Calculated properties

Task: estimate the MACE-MPA-0+D3(BJ) (machine-learned potential) result for In4TeSeS2 [P3m1, trigonal] ((0001) plane strained biaxially by +1%).
Answer: strain-induced change in total energy 1.411 meV/atom and average in-plane normal stress (+ tensile, − compressive) 0.740 GPa

Q: What does PBE0@PBE give for Cs2AgYF6 [Fm-3m]?
A: The theoretical energy gap is 6.2 eV.